Calculated properties

DFT-r2SCAN run on CoPdZn6 in P4/mmm, no. 123, V_{Co}^{0} center, 32-atom cell, chemical potentials of the pure elements finished: E_form = -0.15 eV
DFT-r2SCAN run on Mg2Pb5Se7 in P-1, no. 2, V_{Se}^{0} center (site 1 of 4), 28-atom cell, chemical potentials of the pure elements finished: E_form = 2.68 eV
optB88-vdW run on MnCr2GeSe6 in R3, neutral Xe interstitial, 30-atom cell, from the pure elements (remark: doubtful: it includes the strain energy of another functional's geometry) finished: E_form = 4.38 eV
PET-OMAD-S (machine-learned potential) run on Ga2GeBi in I-42d, no. 122, V_{Ge}^{0} center, 32-atom cell, chemical potentials of the pure elements finished: E_form = 1.15 eV
DFT-HSE06 run on Hf4ZrC5 in I4/mmm, no. 139, H_{i}^{0} center, 50-atom cell, chemical potentials of the pure elements (remark: doubtful: it includes the strain energy of another functional's geometry) finished: E_form = 0.62 eV
DFT-PBEsol run on RbTlC2O6 in R-3, no. 148, H_{i}^{0} center, 30-atom cell, chemical potentials of the pure elements finished: E_form = -0.06 eV
DFT-HSE06 run on WAl3 in Pmm2, no. 25, W_{Al}^{0} center (site 2 of 3), supercell size: 32 atoms, chemical potential limit: W-rich (remark: doubtful: it includes the strain energy of another functional's geometry) finished: E_form = 0.56 eV
DFT-PBEsol run on Ag2CuAl2 in Imm2, no. 44, Ag_{Al}^{0} center (next to 2 Ag, 6 Al and 4 Cu), 35-atom cell, chemical potentials of the pure elements (remark: doubtful) finished: E_form = 0.32 eV
DFT-HSE06 run on Sr3CaAg4 in P4/mmm, no. 123, V_{Sr}^{0} center (site 1 of 3), 32-atom cell, chemical potentials of the pure elements (remark: doubtful: it includes the strain energy of another functional's geometry) finished: E_form = 1.17 eV
vdW-DF-cx run on MgSn3Zn2O6 in Pmm2, no. 25, V_{Sn}^{0} center (site 1 of 2), 24-atom cell, chemical potentials of the pure elements (remark: doubtful: it includes the strain energy of another functional's geometry) finished: E_form = 3.01 eV
DFT-PBEsol run on IrPt6Pd in P4/mmm, neutral Ir vacancy, 32-atom cell, from the pure elements finished: E_form = 0.42 eV
SevenNet-l3i5 (machine-learned potential) run on MoVS3Te in P-6m2, no. 187, S_{Te}^{0} center, 36-atom cell, chemical potentials of the pure elements (remark: doubtful: it includes the strain energy of another functional's geometry) finished: E_form = -1.32 eV
DFT-PBEsol run on HfZr2S6 in P-3m1, no. 164, Zr_{Hf}^{0} center, 36-atom cell, chemical potentials of the pure elements finished: E_form = -0.15 eV
DFT-r2SCAN run on Ta4Nb3V in P4/mmm, neutral Nb vacancy (14-fold site), 32-atom cell, from the pure elements finished: E_form = 3.18 eV
DFT-PBEsol run on Ta2NbMoCo12 in C2, no. 5, V_{Co}^{0} center (site 1 of 6), 32-atom cell, chemical potentials of the pure elements finished: E_form = 2.07 eV
DFT-PBEsol run on VTiTaO6 in P42nm, neutral O interstitial, 36-atom cell, from the pure elements finished: E_form = 0.20 eV